Calculated properties

We ran r²SCAN with independent particles and HSE06's gap, where absorption reaches 1 per μm on Sn$_{4}$Zn$_{3}$O$_{7}$ [Cmc2$_{1}$] and found that its E(α = 1 μm⁻¹) is 3.17 eV.